Computed values

zinc blende SiC, Hf(Si) defect, uncharged | PBEsol (partly with r2SCAN force constants) + T-matrix and Boltzmann transport (remark: the same calculation in r2SCAN missed its lab check; rough, as it's largely extrapolated to long waves; from a small supercell, whose images affect the defect strongly) | lattice thermal conductivity at 300 K (1e21 defects/cm³): 43.7 W/(m K)
the aqueous cleavage of the Si-H bond of Si(OH)2F-H by HF2⁻, 3 further explicit waters, etchant at 1 mol/L, associative path | ωB97M-V/SMD//B3LYP-D4 (remark: this method missed its lab check) | Gibbs energy of the reactant complex relative to the separated reactants (25 °C): 6.4 kJ/mol | Gibbs energy of the first transition state relative to the separated reactants (Si-F forms, 25 °C): 19.4 kJ/mol | Gibbs energy of the intermediate relative to the separated reactants (adduct, 25 °C): 3.3 kJ/mol | Gibbs energy of the second transition state relative to the separated reactants (Si-H breaks and H transfer, 25 °C): 54.2 kJ/mol | Gibbs energy of the product complex relative to the separated reactants (25 °C): -100.7 kJ/mol
O-site N dopant in amorphous InGaZnO (In/Ga/Zn = 1/3/2), O position with first-shell Ga at 1.86, 1.89 Å and In at 2.19 Å in the undefected host, EF at the CB minimum, (1/2)N2 and (1/2)O2 as energy references | r2SCAN (remark: a learned potential made the glass; not checked against measurements, and a related check on crystals missed; one site in one model) | formation energy (charge -1): 3.66 eV
Al [Fm-3m], O trapped at a vacancy, vacancies in equilibrium, under 1 bar each of H2O and H2, if no compound forms | r2SCAN+rVV10 on rescaled r2SCAN geometries (remark: not checked against measurements; beyond the dilute limit, so only a formal value) | log10 of the solubility in O atoms per host atom (100 °C): 7.3 | log10 of the solubility in O atoms per host atom (400 °C): 3.5 | log10 of the solubility in O atoms per host atom (800 °C): 1.9
beta-Si3N4, Y(Si) defect, charge 0, spin 1/2, about Cs symmetry, nucleus: Y with 5 N at 2.08 to 2.84 Å, part of the defect, 2.17 Å from the atom with the most spin | PBEsol on HSE06 geometries (remark: the isotropic part lacks core polarization) | isotropic ⁸⁹Y hyperfine coupling a: 5.40 MHz | axial ⁸⁹Y hyperfine coupling b (A∥ = a + 2b): -1.69 MHz
ZnO [P63mc], Cd on Zn's site at the I1 stacking fault on (0001), charge 0 | r2SCAN (remark: not checked against measurements) | segregation energy (on the site nearest the fault plane, negative if bound): -0.020 eV | change in the fault energy per 1% of sites (estimated for a dilute random solution): 0.3 mJ/m²
activated complex in the gas-phase protolytic reaction between SiCl4 and (CH3)3CNH2 that yields SiCl3NHC(CH3)3 and HCl, singlet pathway | ωB97X-D3(BJ) | H-Cl distance (forming bond): 1.82 Å | H-Cl Mayer bond order (forming bond): 0.34
otherwise H-covered Si(001)-2×1, reaction Cl* + H* → HCl(g) (recombinative desorption) at neighbouring atoms of two dimers in one row (Si-Cl and Ge-H), 2.36 nm² cell | HSE06-D3(BJ)//r2SCAN+rVV10 with a CCSD(T) cluster correction (remark: not checked against measurements) | reaction energy (to the adsorbed products, before desorption): 2.75 eV
Zn-substituted rutile TiO2 (16-f.u. supercell, 1 Zn_Ti, 1 oxygen vacancy), most stable ordering identified (Cm), optimized at zero stress | DD-PBE0 on r2SCAN+rVV10 geometries (remark: not checked against measurements) | theoretical band gap: 3.26 eV
gaseous Ir(thd)⁻, doublet, anion of: (2,2,6,6-tetramethyl-3,5-heptanedionato)iridium | ωB97M-V//ωB97X-D3(BJ) (remark: a ground state's spin is unsure) | electronic energy of the quartet relative to the doublet: -0.06 eV
germanium substituted on the zirconium site at the 180° domain wall on (010) in ferroelectric Pca2_1 ZrO2, unflipped tetragonal distortion, zero polar-layer shift across the wall, q = 0, defect at x = 0, y = 0, z = 0 of the nonpolar parent cell, areal density 1/(54 Å²) on the wall, wall migration with oxygen remaining in the same tetrahedral hole | PBEsol on r2SCAN+rVV10 geometries (remark: not checked against measurements) | barrier for the same area of wall without the defect: 0.098 eV
amorphous 1:1:2 indium-gallium-zinc oxide, In atom (bonded to 5 O at 2.08 to 2.31 Å), defect-free quenched configuration #4 | r2SCAN with semicore states (remark: such values missed their lab check, which had only other elements; a learned potential made the glass) | quadrupole coupling C_Q of ¹¹⁵In: 201 MHz